DFT results

[r2SCAN] tetragonal BaMn₄O₈ [I4/m]: maximum local magnetic moment = 2.93 μB, J_s = 0.00 T, magnitude of the spin polarisation P at the Fermi energy = 0.00 %, energy by which FM order is favored over the best competing order = -6 meV per magnetic atom
[r2SCAN+rVV10] orthorhombic TmAl [Cmcm] (remark: 4f moments left out; the magnetic order is undecided): maximum local magnetic moment = 0.13 μB, J_s = 0.09 T, magnitude of the spin polarisation P at the Fermi energy = 27 % [measured: TmAl (Pbcm): ordered moment = 5.5 μB (for Tm, 4.2 K, site I)]
[r2SCAN+U] monoclinic BaMnGaF₇ [C2/c]: maximum local magnetic moment = 4.24 μB, J_s = 0.00 T, energy by which FM order is favored over the best competing order = -6 meV per magnetic atom
[r2SCAN0] orthorhombic CrSn₈Ge₇F₄₈ [Fmmm] (remark: the magnetic order is undecided): maximum local magnetic moment = 1.63 μB, J_s = 0.02 T
[r2SCAN] monoclinic Gd₃BiO₃ [C2/m]: maximum local magnetic moment = 6.86 μB, J_s = 0.00 T, energy by which FM order is favored over the best competing order = -10 meV per magnetic atom
[r2SCAN] cubic BePd₃P₁₆F₄₈ [F-43m] (remark: the magnetic order is undecided): maximum local magnetic moment = 0.05 μB, J_s = 0.02 T, magnitude of the spin polarisation P at the Fermi energy = 100 %
[r2SCAN+rVV10] Ba2Ni2Ga [R-3m] (remark: the magnetic order is undecided): maximum local magnetic moment = 0.07 μB, J_s = 0.08 T, magnitude of the spin polarisation P at the Fermi energy = 0.00 %
[r2SCAN] orthorhombic Y₆CoBi₂ [Imm2]: maximum local magnetic moment = 1.51 μB, J_s = 0.17 T, magnitude of the spin polarisation P at the Fermi energy = 35 %, energy by which FM order is favored over the best competing order = -25 meV per magnetic atom